DFT results

* Mn-Fe-Al compound Mn2Fe3Al4 (space group P-3m1, #164), at 12 GPa: DFT-PBEsol magnetic moment per atom 0.64 μ_B/atom
* Al2PSb (space group I-42d), -2.4% uniaxial strain along [100], other dimensions held: MS1 mh* (harmonic average over directions) 0.339 m₀